DFT results

We ran GGA-PBE on the (1 1 0) surface of Hf-Cu compound HfCu [Pm-3m] (11.3 Å film) and found that its vacuum work function is 3.95 eV.
When the N(i)^{0} defect in Ga5ScN6 (gallium scandium nitride) [R3] (24-atom cell) is calculated with r²SCAN, the maximum displacement of a host atom from its unrelaxed position is 0.594 Å.
We ran GGA-PBE on the (1 0 0) surface of Y2AlSi2 (yttrium aluminum silicide) [Immm] (12.2 Å film) and found that its vacuum work function is 3.58 eV.
When Ga5N2PSbAs [Cm] is calculated with GGA-PBE, the Ga5N2PAs2–Ga5N2PSb2 mixing energy (Cm endmembers as reference) is -3.526 meV per atom.
We ran r²SCAN on the V(Ti)^{0} defect in TiTaSi4 (titanium tantalum silicide) [F222] (36-atom cell) and found that its mean outward relaxation of the nearest neighbours around the defect is -0.029 Å and its maximum displacement of a host atom from its unrelaxed position is 0.145 Å.
We ran PBE+D3 on the Cd-Al compound CdAl [R-3m] and found that its cell volume per atom is 19.3 Å^3/atom.
When the (0 0 1) surface of Mg3Zn2O5 (magnesium zinc oxide) [Immm] (22.7 Å film) is calculated with PBE0@PBE, the theoretical smallest valence-to-conduction band gap at the same k-point is 3.648 eV.
When the Te(Se)^{0} defect (next to 3 Cd and 1 Zn) in ZnCd3Se2Te2 [P3m1] (32-atom cell) is calculated with r2SCAN+D4, the theoretical width of the largest electronic gap close to E_F is 0.578 eV and the theoretical energy gap between occupied and unoccupied states is 0.578 eV.
When a (001) film of Ni-Cu compound Ni2Cu3 (about 12 Å thick ({110} on the underlying cubic axes)) is calculated with GGA-PBEsol, the vacuum work function is 4.81 eV.
When In2NAs (11-20) [R3m] (5.8 Å film) is calculated with r²SCAN (remark: doubtful: it includes the strain energy of another functional's geometry), the specific surface energy is 0.55 J/m².
We ran SevenNet-0 (machine-learned potential) on the (0 0 1) surface of Ta2NbSi6 (tantalum niobium silicide) [C222] (19.8 Å film) and found that its specific surface energy is 1.56 J/m².
When a neutral Zn-on-Mg antisite in MgZn3O4 [Pm] (32-atom cell) is calculated with GGA-PBEsol, the mean outward relaxation of the nearest neighbours around the defect is 0.009 Å and the maximum displacement of a host atom from its unrelaxed position is 0.023 Å.